Computed values

Formula & System & Functional & Remark & Migration energy barrier to a distance of 10 Å, referenced to the lowest site [eV] \\
\hline
interstitial Cd in a-SiN:H with 20 at.% H & 0 charge state, average over supercells & DD-PBE0 on r2SCAN geometries & not checked against measurements; the glass is a bond-switching model; a lower path may be missing & 2.69 \\
extra zinc atom in amorphous SiO$_{2}$ with an OH content of one group per six Si atoms & 0 charge state, average over supercells & r²SCAN & not checked against measurements; the glass is a bond-switching model; a lower path may be missing & 2.36 \\
amorphous HfSiO$_{4}$ with one added Cu atom & +1 charge state, average over supercells & HSE06 on r2SCAN geometries & not checked against measurements; a learned potential made the glass & 1.02 \\
an extra Mo atom in organosilicate glass (SiCOH) with CH2 as a quarter of its bridges & charge 0, mean over cells & PBEsol on r2SCAN geometries & not checked against measurements; the glass is a bond-switching model; an electronic state is unsure; a lower path may be missing & 3.10 \\
amorphous Al$_{2}$O$_{3}$ with one added Sn atom & +2 charge state, average over supercells & DD-PBE0 on r2SCAN geometries & not checked against measurements; a learned potential made the glass; a lower path may be missing & 4.50 \\
amorphous In$_{2}$O$_{3}$ with one added Cu atom & +2 charge state, average over supercells & DD-PBE0 on r2SCAN geometries & not checked against measurements; a learned potential made the glass & 2.03 \\
interstitial Ru atom in phosphosilicate glass with P/Si ratio 1/8 & +1 charge state, average over supercells & r2SCAN+rVV10 on r2SCAN geometries & not checked against measurements; the glass is a bond-switching model & 1.06 \\
excess Ru atom dissolved in methylated organosilicate (SiCOH), one –CH3 per Si & 0 charge state, average over supercells & r2SCAN+rVV10 on r2SCAN geometries & not checked against measurements; the glass is a bond-switching model; a saddle is unconfirmed; a lower path may be missing; an electronic state is unsure & 3.31 \\
amorphous Al$_{2}$O$_{3}$ with one added Bi atom & +1 charge state, average over supercells & HSE06 on r2SCAN geometries & not checked against measurements; a learned potential made the glass; a lower path may be missing & 4.49 \\
an extra Mo atom in amorphous SiO2 with one OH group to six Si & charge +1, mean over cells & DD-PBE0 on r2SCAN geometries & not checked against measurements; the glass is a bond-switching model; a lower path may be missing; a saddle is unconfirmed & 3.51 \\
extra Cu atom in amorphous fluorosilicate glass (SiOF) with 7% F & +1 charge state, average over supercells & HSE06 on r2SCAN geometries & not checked against measurements; the glass is a bond-switching model & 0.62 \\
amorphous Al$_{2}$SiO$_{5}$ with one added Cu atom & +1 charge state, average over supercells & r2SCAN+rVV10 on r2SCAN geometries & not checked against measurements; a learned potential made the glass & 1.41 \\
amorphous CaMgSi$_{2}$O$_{6}$ with one added Na atom & 0 charge state, average over supercells & HSE06 on r2SCAN geometries & not checked against measurements; a learned potential made the glass; charge or spin leaves the guest in some cells; an electronic state is unsure & 2.14 \\
extra lithium atom in porous organosilicate glass (SiCOH) with a 2:3 methyl-to-Si ratio & 0 charge state, average over supercells & PBEsol on r2SCAN geometries & not checked against measurements; the glass is a bond-switching model & 0.40 \\
single Na interstitial in low-density amorphous SiO$_{2}$ & 0 charge state, average over supercells & r2SCAN+rVV10 on r2SCAN geometries & not checked against measurements; the glass is a bond-switching model; charge or spin leaves the guest in some cells & 0.34 \\
extra Ga atom in H-free amorphous silicon oxycarbide with 9% C & +1 charge state, average over supercells & HSE06 on r2SCAN geometries & not checked against measurements; the glass is a bond-switching model & 0.45 \\